{"compound": "hexagonal YNbN2", "space_group": "P63/mmc", "method": "HSE06", "theoretical band gap [eV]": 0.3}
{"compound": "CsAg3Hg2SnAs4Te2Se10", "space_group": "C2", "method": "HSE06", "theoretical band gap [eV]": 1.7}
{"compound": "orthorhombic YAgSnTe3", "space_group": "Imm2", "method": "HSEsol", "theoretical band gap [eV]": 1.0}
{"compound": "tetragonal MgAl2SnSb4", "space_group": "I-4", "method": "HSE06", "theoretical band gap [eV]": 0.9}
{"compound": "triclinic TlScTi7O16", "space_group": "P1", "method": "r2SCANh", "theoretical band gap [eV]": 4.4}
{"compound": "orthorhombic OF2", "space_group": "Aea2", "method": "HSEsol", "theoretical band gap [eV]": 6.4}
{"compound": "CdZnAs4", "space_group": "P21/c", "method": "r2SCAN+rVV10", "theoretical band gap [eV]": 0.6}
{"compound": "trigonal Be10O7N2", "space_group": "P3m1", "method": "DD-RSH-CAM", "theoretical band gap [eV]": 7.1}
{"compound": "tetragonal ZnP2N4", "space_group": "I-42d", "method": "r2SCAN", "theoretical band gap [eV]": 4.1}
{"compound": "cubic Ba3Sc2Si3Te12", "space_group": "Ia-3d", "method": "HSE06", "theoretical band gap [eV]": 0.5}
{"compound": "rhombohedral InC3Br", "space_group": "R-3m", "method": "rev-vdW-DF2", "theoretical band gap [eV]": 0.0}
{"compound": "rhombohedral Ag2PdO3", "space_group": "R3c", "method": "r2SCAN", "theoretical band gap [eV]": 0.6}
{"compound": "hexagonal LuHgF5", "space_group": "P63/m", "method": "PBE0", "theoretical band gap [eV]": 5.6}
{"compound": "cubic Hf(TeO3)2", "space_group": "Pa-3", "method": "r2SCAN+rVV10", "theoretical band gap [eV]": 3.9}
{"compound": "LiFe2Rh2IrO8", "space_group": "P43212", "method": "r2SCAN+U", "theoretical band gap [eV]": 0.9}
{"compound": "monoclinic Cd2SiTe2Se2", "space_group": "C2", "method": "DD-RSH-CAM with spin-orbit coupling", "theoretical band gap [eV]": 1.8}
{"compound": "orthorhombic ScAl2N3", "space_group": "Cmc21", "method": "an optimally tuned hybrid", "theoretical band gap [eV]": 4.7}
{"compound": "Li2Ti3Pt2AuAl3", "space_group": "Imm2", "method": "HSE06", "theoretical band gap [eV]": 1.4}
{"compound": "orthorhombic RbBaP", "space_group": "Pbcn", "method": "HSE06", "theoretical band gap [eV]": 2.0}
{"compound": "orthorhombic MoTeSe", "space_group": "Pbca", "method": "HSE06", "theoretical band gap [eV]": 1.6}
{"compound": "ZnBe4(CN2)5", "space_group": "C2", "method": "r2SCANh", "theoretical band gap [eV]": 4.8}
{"compound": "tetragonal LiSrGaAl2N4", "space_group": "P42/m", "method": "HSE06", "theoretical band gap [eV]": 4.1}
{"compound": "monoclinic SrPtAs2", "space_group": "P21/c", "method": "r2SCAN", "theoretical band gap [eV]": 0.6}
{"compound": "orthorhombic In4Te2S", "space_group": "P21212", "method": "HSE06", "theoretical band gap [eV]": 0.8}